Computed values

## Y2CuGe4O12 [P-1, triclinic], at 300 K
DFT (r2SCAN) results
phononic part of the thermal conductivity for heat flow along the crystallographic a axis: 4.0 W/m·K
lattice thermal conductivity κl in the b direction: 3.9 W/m·K
κ_lat (c axis): 3.8 W/m·K